Simulation summary

With PBEsol ΔSCF on r2SCAN+rVV10 geometries, we obtain for a surface Cu atom (bonded to 9 Cu, and to O of the adsorbate; 0.1 Å above the adsorbate-free surface's top heavy atom; one of 2 alike) beside the adsorbed product of the step MoO2Cl2 → MoO2Cl* + Cl* on bare Cu(111) surface (coverage 1.14 × 10¹⁴ cm⁻²) (remark: its lab check passed, but had no case like this; the product may have lower forms) a Cu 2p3/2 core-level binding energy (CLBE, Fermi-level reference, aligned to one measured peak) of 932.69 eV and a Cu 2p3/2 chemical shift referenced to the substrate's own Cu 2p3/2 line of -0.12 eV.